compound	space group	system	method	result
B6 O18 Rh1 Sr6 Y1	R-3	-	r2SCAN	highest polar longitudinal frequency 1349 cm-1
Mn2 S4 Zr1	P4₁22	for T = 300 K	r2SCAN	lattice thermal conductivity within one 100 nm grain (a) 1.6 W/(m K); lattice thermal conductivity within one 100 nm grain (b) 1.6 W/(m K); lattice thermal conductivity within one 100 nm grain (c) 1.8 W/(m K)
aluminum selenite	P6₃/m	-	r2SCAN	isochoric specific heat at 298 K 0.568 J/(g K)
Li2 O7 P2 Pd1	Imma	for T = 300 K	r2SCAN	lattice thermal conductivity (a) 4.7 W/(m K); lattice thermal conductivity (b) 7.1 W/(m K); lattice thermal conductivity (c) 3.6 W/(m K)